Task: estimate the PBEsol result for LiCaLaN2 (No. 156).
Answer: highest longitudinal piezoelectric stress constant 2.89 C/m2, d_33,max 89.5 pC/N, maximum longitudinal piezoelectric voltage coefficient 125.0 mV m/N, largest shear piezoelectric strain constant 173.0 pC/N, hydrostatic piezoelectric charge coefficient 4.5 pC/N and maximum thickness-mode coupling k_t² for longitudinal bulk acoustic waves 16.7 %

Q: What does r2SCAN+rVV10 give for ZnInPO4 (No. 33)?
A: The highest longitudinal piezoelectric stress constant is 0.53 C/m2, the largest thin-film transverse piezoelectric coefficient e31,f is 1.06 C/m2, the hydrostatic piezoelectric charge coefficient is 0.5 pC/N and the algebraically smallest principal piezoelectric strain constant under a polar-axis field is -3.7 pC/N.

Task: estimate the PBEsol result for langasite-type barium niobium gallium silicate.
Answer: highest longitudinal piezoelectric stress constant 0.48 C/m2, d_33,max 6.1 pC/N, maximum longitudinal piezoelectric voltage coefficient 50.4 mV m/N, largest shear piezoelectric strain constant 12.2 pC/N, hydrostatic piezoelectric charge coefficient 0.0 pC/N and maximum thickness-mode coupling k_t² for longitudinal bulk acoustic waves 1.4 %

Q: What does r2SCAN give for K4LiNb3O10 (No. 8)?
A: The highest longitudinal piezoelectric stress constant is 3.95 C/m2, the maximum thickness-mode coupling k_t² for longitudinal bulk acoustic waves is 68.9 %, the max. thickness-shear k² is 87.6 %, the largest thin-film transverse piezoelectric coefficient e31,f is 6.26 C/m2 and the highest thin-film figure of merit for energy harvesting (e31,f²/ε) is 58.9 GPa.